Si(100)-(2×1), with one H on each dimer atom, reaction GeH4 → GeH3* + H* (opening one of the surface's Si-Si bonds), 1.18 nm² cell / HSE06-D3(BJ)//r2SCAN+rVV10 (remark: not checked against measurements) / reaction energy with the products still adsorbed, referenced to the separated reactants: -0.41 eV
H interstitial in 2:1:2 (In:Ga:Zn) amorphous In-Ga-Zn oxide, mean over sites / HSE06 + transition-state theory with r2SCAN prefactors (remark: a learned potential made the glass; not checked against measurements) / base-10 logarithm of the transition-state-theory rate (per second) of the lowest-barrier proton migration step to another O, q = +1, 100 °C: 4.0 / base-10 logarithm of the transition-state-theory rate (per second) of the lowest-barrier proton migration step to another O, q = +1, 250 °C: 6.7 / base-10 logarithm of the transition-state-theory rate (per second) of the lowest-barrier proton migration step to another O, q = +1, 400 °C: 8.0
the gas-phase reaction Ge(EtCp)2 → Ge(EtCp) + EtCp / PBE0-D3(BJ) / d_min(Ge-C) to the leaving ligand in the reactant: 2.330 angstrom / r_max(Ge–C), leaving ligand, reactant: 2.759 angstrom / Σ(Wiberg-Mayer bond orders) to the leaving ligand: 1.05 / total Bader charge of the departing ligand in the reactant complex: -0.44 e / non-ZPE-corrected dissociation energy to fragments in their unrelaxed geometries: 309 kJ/mol
amorphous Si2N2O with 1.7 NH2, 3.4 OH and 3.4 NH per nm², recoil ejection of OH from the surface, kick along the outward normal to the group OH as a whole, which has 1 O-Si bond to the surface and whose O lies 1.02 Å below the highest atom, 1.18 nm² cell at 0 K, one trajectory after a recoil of 7.624 eV / r2SCAN molecular dynamics (remark: a learned potential made the glass) / largest displacement of any substrate atom when the OH fragment breaks free of the surface: 0.55 angstrom